- MoNb4CN4 (space group P3m1): HISS theoretical band gap 0.00 eV
- BiInTe<sub>2</sub> (space group C2/m): HSE06 theoretical band gap 0.22 eV
- PtTa (space group P4/nmm), +3% biaxial strain in the (100) plane, other dimensions held: r2SCAN+D3(BJ) theoretical band gap 0.00 eV [observed: unstrained PtTa (phase not stated): band gap 0 eV (a metal, no gap)]
- Rh3Pt3Au2Zn4 (space group I4/mmm), -0.8% uniaxial strain along [001]: HSE06 theoretical band gap 0.00 eV